{"compound": "Zr2Ni2In", "space_group": "Cmmm", "method": "r2SCAN", "Ni quadrupolar coupling magnitude [MHz]": 24.3, "frequency of the uppermost Ni NQR line [MHz]": 12.1, "principal EFG component V_zz at the In site [×10²¹ V/m²]": -16.3, "EFG asymmetry (In)": 0.20, "In quadrupolar coupling magnitude [MHz]": 303, "frequency of the uppermost In NQR line [MHz]": 50.4}
{"compound": "Mn₂Co₄Sn₂C", "space_group": "#139", "method": "r2SCAN", "Co quadrupolar coupling magnitude [MHz]": 28.9, "frequency of the uppermost Co NQR line [MHz]": 5.72, "principal EFG component V_zz at the Sn site [×10²¹ V/m²]": 5.24, "EFG asymmetry (Sn)": 0.00, "principal EFG component V_zz at the C site [×10²¹ V/m²]": -0.28, "EFG asymmetry (C)": 0.00}
{"compound": "ScNi₂Ga₃", "space_group": "#191", "method": "r2SCAN", "Ni quadrupolar coupling magnitude [MHz]": 5.48, "frequency of the uppermost Ni NQR line [MHz]": 2.74, "principal EFG component V_zz at the Ga site [×10²¹ V/m²]": -7.94, "EFG asymmetry (Ga)": 0.48, "Ga quadrupolar coupling magnitude [MHz]": 32.8, "frequency of the uppermost Ga NQR line [MHz]": 17.0}
{"compound": "Sr₂Rh₄Bi₃Sb", "space_group": "#115", "method": "r2SCAN", "Sb quadrupolar coupling magnitude [MHz]": 204, "frequency of the uppermost Sb NQR line [MHz]": 61.3}
{"compound": "Ti₃NbPd", "space_group": "#12", "method": "r2SCAN", "Pd quadrupolar coupling magnitude [MHz]": 103, "frequency of the uppermost Pd NQR line [MHz]": 27.4}
{"compound": "HfMn3B2", "space_group": "P6/mmm", "method": "r2SCAN", "Mn quadrupolar coupling magnitude [MHz]": 61.3, "frequency of the uppermost Mn NQR line [MHz]": 17.7, "principal EFG component V_zz at the B site [×10²¹ V/m²]": -0.80, "EFG asymmetry (B)": 0.00, "B quadrupolar coupling magnitude [MHz]": 0.783, "frequency of the uppermost B NQR line [MHz]": 0.392}
{"compound": "Sc4Cu3Al", "space_group": "P4/mmm", "method": "r2SCAN", "Al quadrupolar coupling magnitude [MHz]": 2.26, "frequency of the uppermost Al NQR line [MHz]": 0.677}
{"compound": "C₁₀H₆Br₄Cl₂CuN₂", "space_group": "#15", "method": "r2SCAN+rVV10", "N quadrupolar coupling magnitude [MHz]": 2.51, "frequency of the uppermost N NQR line [MHz]": 2.04, "principal EFG component V_zz at the Cl site [×10²¹ V/m²]": 12.8, "EFG asymmetry (Cl)": 0.28, "Cl quadrupolar coupling magnitude [MHz]": 25.4, "frequency of the uppermost Cl NQR line [MHz]": 12.9}
{"compound": "C₁₄H₁₈Cu₂N₂O₁₄", "space_group": "#2", "method": "r2SCAN+rVV10", "Cu quadrupolar coupling magnitude [MHz]": 89.8, "frequency of the uppermost Cu NQR line [MHz]": 51.1}
{"compound": "double perovskite Sr₂GdRuO₆", "method": "r2SCAN", "Gd quadrupolar coupling magnitude [MHz]": 66.6, "frequency of the uppermost Gd NQR line [MHz]": 34.7, "principal EFG component V_zz at the Ru site [×10²¹ V/m²]": 0.75, "EFG asymmetry (Ru)": 0.65, "Ru quadrupolar coupling magnitude [MHz]": 8.38, "frequency of the uppermost Ru NQR line [MHz]": 2.35}
{"compound": "Sc₃NiAl₃Ge₂", "space_group": "#189", "method": "r2SCAN", "Ni quadrupolar coupling magnitude [MHz]": 2.42, "frequency of the uppermost Ni NQR line [MHz]": 1.21, "principal EFG component V_zz at the Al site [×10²¹ V/m²]": -1.59, "EFG asymmetry (Al)": 0.08, "Al quadrupolar coupling magnitude [MHz]": 5.63, "frequency of the uppermost Al NQR line [MHz]": 1.69}
{"compound": "MgIn₄Bi", "space_group": "#63", "method": "r2SCAN", "Bi quadrupolar coupling magnitude [MHz]": 162, "frequency of the uppermost Bi NQR line [MHz]": 26.0}